{"formula": "Sb₂Te₂Se", "sg": "Immm", "xc": "DFT (r2SCAN)", "mass density [g/cm3]": 6.051, "mean nearest-neighbour distance [Å]": 2.944, "lattice parameter along the a axis [Å]": 4.144, "unit cell dimension b [Å]": 6.169, "lattice parameter c [Å]": 12.40, "mean distance d_avg of the 4 nearest atoms from the Te site [Å]": 3.052}
{"formula": "VMn3Se6", "sg": "R-3", "xc": "DFT (r2SCAN)", "mass density [g/cm3]": 5.473, "mean nearest-neighbour distance [Å]": 2.553, "lattice parameter along the a axis [Å]": 6.442, "lattice parameter c [Å]": 17.46, "mean distance d_avg of the 6 nearest atoms from the Mn site [Å]": 2.592}
{"formula": "CsLaPbF6", "sg": "P31c", "case": "P3 order with 100% unlike pairs", "xc": "hybrid DFT (HSE06)", "mass density [g/cm3]": 6.179, "mean nearest-neighbour distance [Å]": 2.467, "lattice parameter along the a axis [Å]": 6.859, "lattice parameter c [Å]": 7.822}
{"formula": "CaHfN₂", "sg": "I4₁/amd", "xc": "DFT (r2SCAN)", "mass density [g/cm3]": 7.948, "mean nearest-neighbour distance [Å]": 2.220, "lattice parameter along the a axis [Å]": 4.655, "lattice parameter c [Å]": 9.511, "mean distance d_avg of the 6 nearest atoms from the Hf site [Å]": 2.284}
{"formula": "In₃Ga₂N₃Sb₂", "sg": "Imm2", "xc": "DFT (r2SCAN)", "mass density [g/cm3]": 6.386, "mean nearest-neighbour distance [Å]": 2.304, "lattice parameter along the a axis [Å]": 3.251, "unit cell dimension b [Å]": 3.404, "lattice parameter c [Å]": 36.16, "mean distance d_avg of the 4 nearest atoms from the N site [Å]": 2.062}
{"formula": "MnCu₂", "sg": "Cmcm", "xc": "DFT (r2SCAN)", "mass density [g/cm3]": 8.017, "mean nearest-neighbour distance [Å]": 2.529, "unit cell dimension b [Å]": 4.332, "lattice parameter c [Å]": 4.312}
{"formula": "ordered InP₀.₅As₀.₅", "sg": "R3̄m", "xc": "DFT (r2SCAN)", "mass density [g/cm3]": 5.078, "mean nearest-neighbour distance [Å]": 2.477, "lattice parameter along the a axis [Å]": 4.236, "lattice parameter c [Å]": 42.37, "mean distance d_avg of the 4 nearest atoms from the In site [Å]": 2.674}
{"formula": "Sn₃Cd₂S₅", "sg": "R3m", "xc": "r2SCAN+rVV10", "mass density [g/cm3]": 4.851, "mean nearest-neighbour distance [Å]": 2.619, "lattice parameter along the a axis [Å]": 4.076, "lattice parameter c [Å]": 52.90, "mean distance d_avg of the 3 nearest atoms from the Sn site [Å]": 2.729}